Within r2SCAN meta-GGA, Sr5MgZn2 [I4/mcm, #140] is found to have a ρλ along the worst axis of 50.9 ×10⁻¹⁶ Ω m².
Within r2SCAN meta-GGA, YIn2F4 [I4/mmm] is found to have a visible light transmission (VLT) through a 10 nm film of 76 %.
Within r2SCAN meta-GGA, YPtAu [Cmcm] is found to have an abs(C_Q) for Au of 234 MHz and a frequency of the uppermost Au NQR line of 117 MHz.
Substitutional W on the Nb site (W_Nb) in Ca2LaNbO6 [R3, #146] (in the growth that favours it most) was studied in r2SCAN with HSE06 band edges, where its midgap formation energy equals -0.45 eV.
Within HSE06 + spin-orbit coupling, PbSnTe2 [R3m] is found to have an a-axis electrical conductivity per relaxation time σ/τ of the undoped material at 900 K of 4.6 ×10¹⁸ per Ω m s and an intrinsic electrical conductivity in the c direction divided by the relaxation time at 600 K of 1.8 ×10¹⁸ per Ω m s.
Ti3FeRh2Al3 [P-62m, #189] was studied in r2SCAN + spin-orbit coupling, where its μ_orb of Fe (spins ∥ [210]) equals 0.014 μB and its Fe orbital moment for magnetization along the c axis equals 0.004 μB.
Sr2CrZrO6 [I4/m, #87] was studied in r2SCAN + spin-orbit coupling, where its magnetocrystalline anisotropy K equals -0.44 MJ/m³ and its magnetic anisotropy energy (MAE) equals -0.34 meV per magnetic atom.
Within r2SCAN meta-GGA, Sr4MnPdO8 [Cmmm, #65] is found to have a Curie temperature T_C of 36 K, a magnetic transition temperature (MFA) of 44 K, a Curie-Weiss temperature θ_CW of 44 K and an energy span of the magnon dispersion of 9.2 meV.
Within r2SCAN meta-GGA, the 197Au Mössbauer spectrum of FeRhAu [Cmcm] is found to have a nuclear quadrupole splitting of Au of 0.67 mm/s, an electric field gradient V_zz at Au of 5.90 ×10²¹ V/m² and a gold electric field gradient (EFG) asymmetry parameter of 0.69.
Within r2SCAN + spin-orbit coupling, GeRuS [Pmn21, #31] (remark: The undoped crystal's own electrons and holes change the coefficient by 10 μV/K or more up to 10¹⁸ per cm³ at 600 K and up to 10¹⁹ at 900 K, and the second set's often at heavier doping and lower temperature too. Those values, of which some even have their sign reversed, hang on the gap, and on giving electrons and holes the same relaxation time. r2SCAN usually makes a gap too narrow) is found to have a n_i at room temperature of 6.7e+13 cm^-3.
Within r2SCAN+rVV10 shifted to the HSE06 gap, C20H26N4O6S2 [P-1] is found to have an Abbe number of 6.9.
Within r2SCAN+rVV10 with HSE06 band edges, a vertical Sb2Te2Se/BiI3 heterostructure of monolayers is found to have a ΔE_c (top layer relative to the bottom layer) of 0.306 eV.
Co2Rh5Pt2 [C2/m, #12] was studied in r2SCAN + spin-orbit coupling, where its orbital moment μ_L of Pt for b-axis magnetisation equals 0.041 μB, its local orbital moment on Co for spin quantisation along the a axis equals 0.074 μB and its local orbital moment on Pt for spin quantisation along the a axis equals 0.056 μB.
MgCoFeO4 [P4122, #91] was studied in r2SCAN+U, where its energy above the hull (EAH) equals 20 meV/atom and its crystallographic density D_x equals 4.87 g/cm^3.
Within r2SCAN + spin-orbit coupling, ZrTi4In [Cmmm, #65] is found to have a magnetocrystalline anisotropy K of 0.010 MJ/m³ and a magnetic anisotropy energy (MAE) of 0.0018 meV per magnetic atom.
Within r2SCAN meta-GGA, a neutral Al vacancy (V_Al) in CuAl2Si2O7F2 [Pnma, #62] (Al-rich) is found to have a formation energy without structural relaxation of 15.66 eV.